PtRuTi in Cm / r2SCAN / bare intraband plasma frequency ħω_p 4.11 eV / smallest principal value of unscreened ħω_p 3.19 eV / ħω of the lowest plasmon 12.12 eV / solar absorptance of an opaque sample 38 % / visible transmittance T_vis at a film thickness of 10 nm 10 % / hyperbolic window width 0.00 eV
Ca2Sn3Zn6 in P-62m / r2SCAN / bare intraband plasma frequency ħω_p 3.18 eV / smallest principal value of unscreened ħω_p 2.53 eV / ħω of the lowest plasmon 12.49 eV / solar absorptance of an opaque sample 45 % / visible transmittance T_vis at a film thickness of 10 nm 12 % / hyperbolic window width 0.00 eV
Cu2Hf3Ti in P4mm / r2SCAN / bare intraband plasma frequency ħω_p 3.25 eV / smallest principal value of unscreened ħω_p 2.55 eV / ħω of the lowest plasmon 15.31 eV / solar absorptance of an opaque sample 42 % / visible transmittance T_vis at a film thickness of 10 nm 20 % / hyperbolic window width 0.00 eV
GaMnRuV in P4mm / r2SCAN / bare intraband plasma frequency ħω_p 3.38 eV / smallest principal value of unscreened ħω_p 1.15 eV / ħω of the lowest plasmon 19.11 eV / solar absorptance of an opaque sample 45 % / visible transmittance T_vis at a film thickness of 10 nm 16 % / hyperbolic window width 0.06 eV
Ag6CaSr5 in Immm / r2SCAN / bare intraband plasma frequency ħω_p 5.13 eV / smallest principal value of unscreened ħω_p 4.98 eV / ħω of the lowest plasmon 4.23 eV / above-plasmon transparency window width 0.00 eV / solar absorptance of an opaque sample 38 % / visible transmittance T_vis at a film thickness of 10 nm 40 %
Ca2PtCu in Amm2 / r2SCAN / bare intraband plasma frequency ħω_p 4.19 eV / smallest principal value of unscreened ħω_p 3.19 eV / ħω of the lowest plasmon 6.92 eV / localized surface plasmon resonance quality factor −ε1/ε2 at 633 nm 0.14 / solar absorptance of an opaque sample 46 % / visible transmittance T_vis at a film thickness of 10 nm 34 %
BiLa7N2Sb2 in I4/mmm / r2SCAN+rVV10 / bare intraband plasma frequency ħω_p 3.27 eV / smallest principal value of unscreened ħω_p 1.61 eV / ħω of the lowest plasmon 11.13 eV / solar absorptance of an opaque sample 54 % / visible transmittance T_vis at a film thickness of 10 nm 53 % / hyperbolic window width 0.00 eV
P6Pd20Y3 in Fm-3m / r2SCAN / bare intraband plasma frequency ħω_p 2.82 eV / localized surface plasmon resonance quality factor −ε1/ε2 at 633 nm 0.13 / solar absorptance of an opaque sample 45 % / visible transmittance T_vis at a film thickness of 10 nm 35 % / interband ε2 averaged over 800–2500 nm 36
In2MgRh2 in Imma / r2SCAN / bare intraband plasma frequency ħω_p 4.58 eV / smallest principal value of unscreened ħω_p 3.97 eV / ħω of the lowest plasmon 12.35 eV / localized surface plasmon resonance quality factor −ε1/ε2 at 633 nm 0.39 / solar absorptance of an opaque sample 45 % / visible transmittance T_vis at a film thickness of 10 nm 42 %
In4NdNi in Cmcm / r2SCAN / bare intraband plasma frequency ħω_p 4.17 eV / smallest principal value of unscreened ħω_p 3.21 eV / ħω of the lowest plasmon 12.18 eV / localized surface plasmon resonance quality factor −ε1/ε2 at 633 nm 0.08 / solar absorptance of an opaque sample 36 % / visible transmittance T_vis at a film thickness of 10 nm 17 %
LaNi2Si in P6_3/mmc / r2SCAN / bare intraband plasma frequency ħω_p 4.73 eV / smallest principal value of unscreened ħω_p 2.77 eV / ħω of the lowest plasmon 12.79 eV / localized surface plasmon resonance quality factor −ε1/ε2 at 633 nm 0.25 / solar absorptance of an opaque sample 42 % / visible transmittance T_vis at a film thickness of 10 nm 34 %
CuNi4Rh4 in I4/mmm / r2SCAN / bare intraband plasma frequency ħω_p 4.70 eV / smallest principal value of unscreened ħω_p 4.55 eV / localized surface plasmon resonance quality factor −ε1/ε2 at 633 nm 0.65 / solar absorptance of an opaque sample 27 % / visible transmittance T_vis at a film thickness of 10 nm 15 % / hyperbolic window width 0.00 eV
BiLaPd2 in P6_3/mmc / r2SCAN / bare intraband plasma frequency ħω_p 3.91 eV / smallest principal value of unscreened ħω_p 3.26 eV / ħω of the lowest plasmon 12.18 eV / solar absorptance of an opaque sample 48 % / visible transmittance T_vis at a film thickness of 10 nm 43 % / hyperbolic window width 0.00 eV
PdPt4Te8 in R-3m / r2SCAN+rVV10 / bare intraband plasma frequency ħω_p 3.29 eV / smallest principal value of unscreened ħω_p 3.23 eV / ħω of the lowest plasmon 18.32 eV / localized surface plasmon resonance quality factor −ε1/ε2 at 633 nm 0.18 / solar absorptance of an opaque sample 44 % / visible transmittance T_vis at a film thickness of 10 nm 27 %
B2 YIn in Pm-3m / r2SCAN / bare intraband plasma frequency ħω_p 3.77 eV / ħω of the lowest plasmon 12.48 eV / localized surface plasmon resonance quality factor −ε1/ε2 at 633 nm 0.15 / solar absorptance of an opaque sample 39 % / visible transmittance T_vis at a film thickness of 10 nm 18 % / interband ε2 averaged over 800–2500 nm 30
ZrNbMoIr in F-43m / r2SCAN / bare intraband plasma frequency ħω_p 3.54 eV / ħω of the lowest plasmon 14.21 eV / solar absorptance of an opaque sample 39 % / visible transmittance T_vis at a film thickness of 10 nm 10 % / interband ε2 averaged over 800–2500 nm 42
Al3MgZn2 in Immm / r2SCAN / bare intraband plasma frequency ħω_p 6.41 eV / smallest principal value of unscreened ħω_p 5.99 eV / ħω of the lowest plasmon 13.88 eV / localized surface plasmon resonance quality factor −ε1/ε2 at 633 nm 0.35 / solar absorptance of an opaque sample 25 % / visible transmittance T_vis at a film thickness of 10 nm 7 %
Ca2Ga3Pd2 in C2/m / r2SCAN / bare intraband plasma frequency ħω_p 4.29 eV / smallest principal value of unscreened ħω_p 3.48 eV / ħω of the lowest plasmon 12.93 eV / localized surface plasmon resonance quality factor −ε1/ε2 at 633 nm 0.23 / solar absorptance of an opaque sample 39 % / visible transmittance T_vis at a film thickness of 10 nm 31 %
CaSc2Zn9 in R-3m / r2SCAN / bare intraband plasma frequency ħω_p 4.60 eV / smallest principal value of unscreened ħω_p 4.30 eV / ħω of the lowest plasmon 12.08 eV / localized surface plasmon resonance quality factor −ε1/ε2 at 633 nm 0.72 / solar absorptance of an opaque sample 35 % / visible transmittance T_vis at a film thickness of 10 nm 39 %
CaLa2Mg in Immm / r2SCAN / bare intraband plasma frequency ħω_p 2.92 eV / smallest principal value of unscreened ħω_p 2.54 eV / ħω of the lowest plasmon 10.09 eV / localized surface plasmon resonance quality factor −ε1/ε2 at 633 nm 0.64 / solar absorptance of an opaque sample 33 % / visible transmittance T_vis at a film thickness of 10 nm 28 %
ZrRhIrGa in I-4m2 / r2SCAN / bare intraband plasma frequency ħω_p 5.12 eV / smallest principal value of unscreened ħω_p 2.06 eV / ħω of the lowest plasmon 15.46 eV / solar absorptance of an opaque sample 44 % / visible transmittance T_vis at a film thickness of 10 nm 19 % / hyperbolic window width 1.26 eV
Sr2PdCu4Sb3 in P-4m2 / r2SCAN / bare intraband plasma frequency ħω_p 3.55 eV / smallest principal value of unscreened ħω_p 1.95 eV / ħω of the lowest plasmon 13.00 eV / solar absorptance of an opaque sample 52 % / visible transmittance T_vis at a film thickness of 10 nm 32 % / hyperbolic window width 0.00 eV
Ga2HfRh5Y2 in P4/mbm / r2SCAN / bare intraband plasma frequency ħω_p 3.81 eV / smallest principal value of unscreened ħω_p 2.30 eV / ħω of the lowest plasmon 12.98 eV / localized surface plasmon resonance quality factor −ε1/ε2 at 633 nm 0.05 / solar absorptance of an opaque sample 43 % / visible transmittance T_vis at a film thickness of 10 nm 34 %
AlGaScY in F-43m / r2SCAN / bare intraband plasma frequency ħω_p 3.83 eV / ħω of the lowest plasmon 13.96 eV / localized surface plasmon resonance quality factor −ε1/ε2 at 633 nm 0.01 / solar absorptance of an opaque sample 42 % / visible transmittance T_vis at a film thickness of 10 nm 17 % / interband ε2 averaged over 800–2500 nm 24
As4HfRh6 in P-6m2 / r2SCAN / bare intraband plasma frequency ħω_p 2.56 eV / smallest principal value of unscreened ħω_p 2.23 eV / ħω of the lowest plasmon 21.70 eV / solar absorptance of an opaque sample 49 % / visible transmittance T_vis at a film thickness of 10 nm 22 % / hyperbolic window width 0.00 eV
Y3RhCu3 in C2/m / r2SCAN / bare intraband plasma frequency ħω_p 3.19 eV / smallest principal value of unscreened ħω_p 2.49 eV / ħω of the lowest plasmon 12.62 eV / localized surface plasmon resonance quality factor −ε1/ε2 at 633 nm 0.25 / solar absorptance of an opaque sample 40 % / visible transmittance T_vis at a film thickness of 10 nm 29 %
Sr2Ta2O5N in P4/mmm / r2SCAN / bare intraband plasma frequency ħω_p 3.84 eV / smallest principal value of unscreened ħω_p 3.76 eV / ħω of the lowest plasmon 1.72 eV / above-plasmon transparency window width 2.14 eV / solar absorptance of an opaque sample 54 % / visible transmittance T_vis at a film thickness of 10 nm 94 %
Ag4MgZn3 in Pmm2 / r2SCAN / bare intraband plasma frequency ħω_p 7.86 eV / smallest principal value of unscreened ħω_p 7.45 eV / ħω of the lowest plasmon 8.93 eV / localized surface plasmon resonance quality factor −ε1/ε2 at 633 nm 1.0 / solar absorptance of an opaque sample 22 % / visible transmittance T_vis at a film thickness of 10 nm 28 %
CrMoNiRu in Pmmm / r2SCAN / bare intraband plasma frequency ħω_p 4.86 eV / smallest principal value of unscreened ħω_p 3.87 eV / ħω of the lowest plasmon 9.91 eV / localized surface plasmon resonance quality factor −ε1/ε2 at 633 nm 0.13 / solar absorptance of an opaque sample 31 % / visible transmittance T_vis at a film thickness of 10 nm 10 %
C2CuSTi4 in P-6m2 / r2SCAN / bare intraband plasma frequency ħω_p 2.99 eV / smallest principal value of unscreened ħω_p 2.30 eV / ħω of the lowest plasmon 10.17 eV / solar absorptance of an opaque sample 47 % / visible transmittance T_vis at a film thickness of 10 nm 32 % / hyperbolic window width 0.00 eV
AuPdTa3 in I4mm / r2SCAN / bare intraband plasma frequency ħω_p 4.31 eV / smallest principal value of unscreened ħω_p 2.59 eV / ħω of the lowest plasmon 15.91 eV / solar absorptance of an opaque sample 43 % / visible transmittance T_vis at a film thickness of 10 nm 21 % / hyperbolic window width 0.00 eV
Ag2Al2Au5 in C2/m / r2SCAN / bare intraband plasma frequency ħω_p 6.63 eV / smallest principal value of unscreened ħω_p 5.40 eV / localized surface plasmon resonance quality factor −ε1/ε2 at 633 nm 1.2 / solar absorptance of an opaque sample 23 % / visible transmittance T_vis at a film thickness of 10 nm 28 % / hyperbolic window width 0.00 eV